Computed values

| crystal | case | method | remark | result |
|---|---|---|---|---|
| the aqueous cleavage of the Si-Ge bond of SiH2(GeH3)-GeH3 (a cluster model of SiGe) by F⁻ | 4 further explicit waters, etchant at 1 mol/L, associative path | r2SCAN-D4/SMD//B3LYP-D4 | this method missed its lab check; no saddle was found, so a constrained structure stands in for it | Gibbs energy of the Si–Ge cleavage transition state (TS2) at 25 °C measured from the reactants at infinite separation 72.2 kJ/mol; Gibbs free energy of TS3 (Si-O bond formation) relative to the separated reactants at 25 °C 74.1 kJ/mol |
| the aqueous cleavage of the Si-N bond of Si(NHSiH3)2(NH2)-NHSiH3 (a cluster model of silicon nitride) by HF2⁻ | 3 further explicit waters, etchant at 1 mol/L, associative path | PBE0-D3(BJ)/SMD//B3LYP-D4 | this method missed its lab check; in ωB97M-V/SMD it lies below a neighboring minimum, so is no barrier from that side | G_rel of the 2nd TS (2 H transfers, T = 25 °C, zero at isolated reactants) 41.7 kJ/mol |